Simulation summary

With PBEsol, we obtain for a neutral Mo-on-Ta antisite (next to 4 Mo and 4 Ta) in Ta3Mo [Fm-3m] (32-atom cell) a density of states within about 0.4 eV of the Fermi energy of 1.029 states/eV per atom.
With r2SCAN+rVV10, we obtain for a neutral V-on-Mo antisite in V2MoCr [P4/mmm] (32-atom cell) a density of states within about 0.4 eV of the Fermi energy of 0.959 states/eV per atom.
Calculations on Co substituting for Ti in TiIrSi [Pnma] (1 in 8) with r2SCAN yield a unit-cell parameter a of 6.225 Å, a lattice constant b of 3.851 Å, a unit-cell parameter c of 7.176 Å, an average bond length at the dopant site (11 nearest neighbors) of 2.788 Å and a relative change in volume per atom of -0.823 %.
Calculations on tin on the aluminum site (Sn_Al) in AlTiLa3S7 [P63] (1 out of 4) with PBEsol+DMFT yield a largest long-lived d-shell local moment in the paramagnetic state of 1.605 Bohr magnetons and a max. instantaneous d moment of 2.016 Bohr magnetons.
With PBEsol, we obtain for Ga2Zn6Mg(010) surface [Immm] (film thickness 14.9 Å) a surface energy σ of 1.0 J m-2.
Calculations on Mo3W2Ta3 [Immm] with r2SCAN yield a volume per atom of 16 Å^3/atom.
Calculations on Al4Ru5Mn [P4/mmm] with PBEsol yield a C13 of 163.8 GPa, a C33 of 345.5 GPa, a C44 of 143.1 GPa, a maximum local spin moment of 2.519 Bohr magnetons, an isotropic Poisson ratio (VRH) of 0.274 and a polycrystalline longitudinal sound velocity of 6.743 km s⁻¹.
Calculations on the (11-20) surface of NiAgAl3 [R3m] (4.2 Å film) with HSE12s yield an E_vac − EF of 4.4 eV.